formula; space group; case; functional; cell volume per atom [Å³ per atom]
GaAlN2; P3m1; (0001)-plane biaxial strain: +1.5%; MACE-MPA-0+D3(BJ) (machine-learned potential); 11.2
VMo3N4; P-3m1; (0001)-plane biaxial strain: -1%; r²SCAN; 9.6